Calculations on KLaTl2I6 (space group R3) with SevenNet-0 (machine-learned potential) yield a compression modulus of 9 GPa.
Calculations on Y2ScGaN4 (space group R3m) with PBEsol (remark: without LO-TO splitting) yield a maximum zone-center phonon frequency (no LO-TO splitting) of 606 cm⁻¹.
With MS-B86bl, we obtain for PdAg5 (space group Cmmm) (+1.6% biaxial strain in the (100) plane) a D(E) averaged from about 0.2 eV below to about 0.2 eV above EF of 0.280 states/eV per atom.
Calculations on Pd7Ag (space group Fm-3m) with PBEsol yield an enthalpy of formation of -0.01 eV/atom.
Calculations on RhFe₂Cr (space group I4/mmm) with PBEsol+DMFT yield a max. long-lived d moment (PM state) of 0.930 μB, a max. d-shell μ_inst of 2.244 μB and a m*/m_band of 2.038.
Calculations on AlCuSi₂O₆ (space group R32) with HSE06 (remark: without LO-TO splitting) yield a maximum zone-center phonon frequency (no LO-TO splitting) of 894 cm⁻¹.
Calculations on BaP₂O₆ (space group P3̄1m) with r2SCAN (remark: doubtful) yield a hole conductivity effective mass (directional harmonic mean) of 8.073 m_0.
With DD-r²SCANH, we obtain for Li4Se3S (space group P3m1) (+3.6% shear strain between [0001] and [11-20]) a computed band gap of 1.72 eV.